Calculated properties

Task: estimate the HSE06 result for Ga substituting for Ge (site 2 of 2) in Sr2AuGe3 (Fmmm) (1 in 12).
Answer: DOS near EF (about ±0.4 eV) 0.219 states/eV per atom

Task: estimate the HSE06 result for neutral As_Cd in CdBeGe₂As₄ (No. 82) (periodic cell with 32 atoms).
Answer: calculated HOMO-LUMO energy gap ΔEHL 0.000 eV

Task: estimate the PBEsol result for a thin (110)-oriented layer of IrMnTi₄ (thickness ≈ 8 Å, Cu substituted for the outermost Ir).
Answer: vacuum work function 4.2 eV

Q: What does PBEsol+D3(BJ) give for Na_K in KCNSe (No. 14) (1/8 substitution)?
A: The calculated widest band gap in the vicinity of the Fermi level is 3.718 eV and the calculated HOMO-LUMO energy gap ΔEHL is 3.718 eV.